DFT results

Q: What does HSE06 (partly with r²SCAN force constants) + T-matrix and Boltzmann transport give for Cl on As's site in zinc-blende InAs in F-43m (charge +2, no free-carrier scattering, 1e20 defects/cm³) (remark: the same calculation in r2SCAN missed its lab check on dopants that give free carriers; the defect's scattering is probably a little low)?
A: The phonon thermal conductivity at 300 K with defect-induced force-constant changes but no mass difference is 10.5 W/(m·K).

Q: What does HSE06 (partly with r²SCAN force constants) + T-matrix and Boltzmann transport give for a substitutional Sb impurity at the Si site in beta-Si₃N₄ in #176 (defects of charge +1, no scattering by free electrons or holes, mean over crystal directions) (remark: the same calculation in r2SCAN missed its lab check on dopants that give free carriers; the defect's scattering is probably a little low; may not be converged in the phonon mesh; rough, as it's largely extrapolated to long waves; this method makes the pure crystal's conductivity far too high)?
A: The κL at 300 K with 1 × 10²¹ defects/cm³ is 24.7 W/(m·K).

Q: What does HSE06 (partly with r²SCAN force constants) + T-matrix and Boltzmann transport give for a substitutional Zn impurity at the Si site in 3C-SiC (q = -2, without phonon-carrier scattering) (remark: the same calculation in r2SCAN missed its lab check on dopants that give free carriers; the defect's scattering is probably a little low; may not be converged in the phonon mesh)?
A: The lattice thermal conductivity at 300 K for a defect concentration of 1 × 10¹⁷ cm⁻³ is 538 W/(m·K), the lattice thermal conductivity at 300 K for a defect concentration of 1 × 10¹⁸ cm⁻³ is 517 W/(m·K), the lattice thermal conductivity at 300 K for a defect concentration of 1 × 10¹⁹ cm⁻³ is 426 W/(m·K), the 300 K lattice thermal conductivity at a defect density of 1E20 cm-3 is 250 W/(m·K) and the κL at 300 K with 1 × 10²¹ defects/cm³ is 111 W/(m·K).

Q: What does HSE06 (partly with r²SCAN force constants) + T-matrix and Boltzmann transport give for In on Al's site in zinc-blende AlP in F-43m (neutral, 1e20 defects/cm³) (remark: the same calculation in r2SCAN missed its lab check)?
A: The phonon thermal conductivity at 300 K with mean free paths limited to 20 nm by boundary scattering is 11.3 W/(m·K), the phonon thermal conductivity at 300 K with mean free paths limited to 100 nm by boundary scattering is 22.2 W/(m·K) and the phonon thermal conductivity at 300 K with mean free paths limited to 1000 nm by boundary scattering is 34.0 W/(m·K).

Q: What does PBEsol (partly with r²SCAN force constants) + T-matrix and Boltzmann transport give for a substitutional vanadium impurity at the Mg site in magnesium oxide MgO (neutral charge state, spin magnetic moment 3 μB) (remark: the same calculation in r2SCAN missed its lab check; leaves out scattering by the defect's spin or reorientation)?
A: The lattice thermal conductivity at 300 K for a defect concentration of 1 × 10¹⁷ cm⁻³ is 54.2 W/(m·K), the lattice thermal conductivity at 300 K for a defect concentration of 1 × 10¹⁸ cm⁻³ is 54.2 W/(m·K), the lattice thermal conductivity at 300 K for a defect concentration of 1 × 10¹⁹ cm⁻³ is 53.5 W/(m·K), the 300 K lattice thermal conductivity at a defect density of 1E20 cm-3 is 48.7 W/(m·K) and the κL at 300 K with 1 × 10²¹ defects/cm³ is 32.0 W/(m·K).

Task: estimate the HSE06 (partly with r²SCAN force constants) + T-matrix and Boltzmann transport result for a substitutional Cl impurity at the As site in cubic BAs in #216 (neutral charge state, spin magnetic moment 2 μB) (remark: the same calculation in r2SCAN missed its lab check; leaves out scattering by the defect's spin or reorientation; from a small supercell, whose images affect the defect strongly).
Answer: lattice thermal conductivity at 300 K for a defect concentration of 1 × 10¹⁷ cm⁻³ 1590 W/(m·K), lattice thermal conductivity at 300 K for a defect concentration of 1 × 10¹⁸ cm⁻³ 1310 W/(m·K), lattice thermal conductivity at 300 K for a defect concentration of 1 × 10¹⁹ cm⁻³ 537 W/(m·K), 300 K lattice thermal conductivity at a defect density of 1E20 cm-3 138 W/(m·K) and κL at 300 K with 1 × 10²¹ defects/cm³ 45.0 W/(m·K)

Task: estimate the PBEsol (partly with r²SCAN force constants) + T-matrix and Boltzmann transport result for a substitutional Na impurity at the Ga site in zinc indium gallium oxide ZnInGaO₄ in #160 (modeled as ordered, 1 x 10^20 defects per cm^3 of charge -2, ignoring phonon scattering by free carriers, mean over all directions) (remark: the same calculation in r2SCAN missed its lab check on dopants that give free carriers; the defect's scattering is probably a little low; the real, disordered material conducts heat much less well).
Answer: phonon thermal conductivity at 300 K with defect-induced force-constant changes but no mass difference 19.1 W/(m·K)

Task: estimate the r²SCAN + T-matrix and Boltzmann transport result for Mo at a substitutional site in C in #227 (1 × 10²⁰ cm⁻³ defects in the -1 charge state, 1 unpaired electron each, excluding scattering by free carriers) (remark: this method missed its lab check on dopants that give free carriers; leaves out scattering by the defect's spin or reorientation; rough, as its electronic state depends on the k-points; the force constants are rough).
Answer: lattice thermal conductivity at 300 K with defect scattering from the mass difference only 553 W/(m·K) and phonon thermal conductivity at 300 K with defect-induced force-constant changes but no mass difference 686 W/(m·K)

Task: estimate the PBEsol (partly with r²SCAN force constants) + T-matrix and Boltzmann transport result for Y at a substitutional site in Si (q = -1, Y relaxed off-site, no electron–phonon scattering) (remark: the same calculation in r2SCAN missed its lab check on dopants that give free carriers; rough, as it's largely extrapolated to long waves; from a small supercell, whose images affect the defect strongly; rough, as it relaxed to another structure than r2SCAN's; that move may be an artifact of one k-point; rough, as its distortion may be an artifact of one k-point).
Answer: κL at 300 K with 1 × 10²¹ defects/cm³ 12.6 W/(m·K)

Task: estimate the PBEsol (partly with r²SCAN force constants) + T-matrix and Boltzmann transport result for oxygen vacancies in corundum-type Ga₂O₃ (charge state 0, 1×10²⁰ defects per cm³) (remark: the same calculation in r2SCAN missed its lab check; may not be converged in the phonon mesh; the change in the bonds probably reaches beyond the atoms calculated; a lower structure may have been missed; this charge state may not be the stable one).
Answer: lattice thermal conductivity perpendicular to the c axis at 300 K 13.2 W/(m·K) and lattice contribution to the thermal conductivity in the c direction at 300 K 14.0 W/(m·K)

Task: estimate the r²SCAN + T-matrix and Boltzmann transport result for a substitutional Se impurity at the As site in gallium arsenide GaAs (charge state +1, free-carrier scattering neglected, defect concentration 1 × 10²⁰ cm⁻³) (remark: this method missed its lab check on dopants that give free carriers).
Answer: lattice thermal conductivity at 300 K with defect scattering from the mass difference only 42.5 W/(m·K)

Q: What does HSE06 (partly with r²SCAN force constants) + T-matrix and Boltzmann transport give for Ru on Al's site in alpha-Al2O3 in R-3c (charge -1, no free-carrier scattering, 1e20 defects/cm³, averaged over directions) (remark: the same calculation in r2SCAN missed its lab check on dopants that give free carriers; the defect's scattering is probably a little low)?
A: The phonon thermal conductivity at 300 K with mean free paths limited to 20 nm by boundary scattering is 10.7 W/(m·K), the phonon thermal conductivity at 300 K with mean free paths limited to 100 nm by boundary scattering is 16.5 W/(m·K) and the phonon thermal conductivity at 300 K with mean free paths limited to 1000 nm by boundary scattering is 23.8 W/(m·K).

Q: What does PBEsol (partly with r²SCAN force constants) + T-matrix and Boltzmann transport give for a substitutional Ag impurity at the Al site in aluminum nitride AlN (charge state -2, free-carrier scattering neglected, defect concentration 1 × 10²⁰ cm⁻³, directionally averaged) (remark: the same calculation in r2SCAN missed its lab check on dopants that give free carriers; from a small supercell, whose images affect the defect strongly)?
A: The lattice thermal conductivity at 300 K with defect scattering from the mass difference only is 136 W/(m·K).

Q: What does r²SCAN + T-matrix and Boltzmann transport give for a vacancy on Sb's site in AlSb in F-43m (charge +3, no free-carrier scattering) (remark: this method missed its lab check on dopants that give free carriers; the defect's scattering is probably a little low; a lower structure may have been missed; this charge state may not be the stable one)?
A: The lattice thermal conductivity at 300 K for a defect concentration of 1 × 10¹⁷ cm⁻³ is 62.3 W/(m·K), the lattice thermal conductivity at 300 K for a defect concentration of 1 × 10¹⁸ cm⁻³ is 58.2 W/(m·K), the lattice thermal conductivity at 300 K for a defect concentration of 1 × 10¹⁹ cm⁻³ is 37.8 W/(m·K) and the 300 K lattice thermal conductivity at a defect density of 1E20 cm-3 is 12.9 W/(m·K).

Task: estimate the HSE06 (partly with r²SCAN force constants) + T-matrix and Boltzmann transport result for Sb on B's site in zinc-blende BP in F-43m (neutral) (remark: the same calculation in r2SCAN missed its lab check; rough, as its electronic state depends on the k-points).
Answer: lattice thermal conductivity at 300 K for a defect concentration of 1 × 10¹⁷ cm⁻³ 530 W/(m·K), lattice thermal conductivity at 300 K for a defect concentration of 1 × 10¹⁸ cm⁻³ 500 W/(m·K), lattice thermal conductivity at 300 K for a defect concentration of 1 × 10¹⁹ cm⁻³ 366 W/(m·K) and 300 K lattice thermal conductivity at a defect density of 1E20 cm-3 134 W/(m·K)

Task: estimate the PBEsol (partly with r²SCAN force constants) + T-matrix and Boltzmann transport result for a substitutional Sn impurity at the Ga site in gallium nitride GaN (charge state +1, free-carrier scattering neglected, defect concentration 1 × 10²⁰ cm⁻³, directionally averaged) (remark: the same calculation in r2SCAN missed its lab check on dopants that give free carriers; the defect's scattering is probably a little low).
Answer: phonon thermal conductivity at 300 K with defect-induced force-constant changes but no mass difference 195 W/(m·K)

Q: What does r²SCAN + T-matrix and Boltzmann transport give for Zn at an interstitial site in aluminum arsenide AlAs (q = +2, without phonon-carrier scattering) (remark: this method missed its lab check on dopants that give free carriers; the defect's scattering is probably a little low)?
A: The lattice thermal conductivity at 300 K for a defect concentration of 1 × 10¹⁷ cm⁻³ is 100 W/(m·K), the lattice thermal conductivity at 300 K for a defect concentration of 1 × 10¹⁸ cm⁻³ is 97.3 W/(m·K), the lattice thermal conductivity at 300 K for a defect concentration of 1 × 10¹⁹ cm⁻³ is 78.1 W/(m·K), the 300 K lattice thermal conductivity at a defect density of 1E20 cm-3 is 37.8 W/(m·K) and the κL at 300 K with 1 × 10²¹ defects/cm³ is 14.8 W/(m·K).

Task: estimate the HSE06 (partly with r²SCAN force constants) + T-matrix and Boltzmann transport result for a substitutional F impurity at the Sb site in gallium antimonide GaSb (neutral charge state, relaxed off-site F, interstitial-vacancy-like configuration) (remark: the same calculation in r2SCAN missed its lab check; from a small supercell, whose images affect the defect strongly).
Answer: lattice thermal conductivity at 300 K for a defect concentration of 1 × 10¹⁷ cm⁻³ 40.6 W/(m·K), lattice thermal conductivity at 300 K for a defect concentration of 1 × 10¹⁸ cm⁻³ 39.1 W/(m·K), lattice thermal conductivity at 300 K for a defect concentration of 1 × 10¹⁹ cm⁻³ 30.1 W/(m·K), 300 K lattice thermal conductivity at a defect density of 1E20 cm-3 13.5 W/(m·K) and κL at 300 K with 1 × 10²¹ defects/cm³ 4.44 W/(m·K)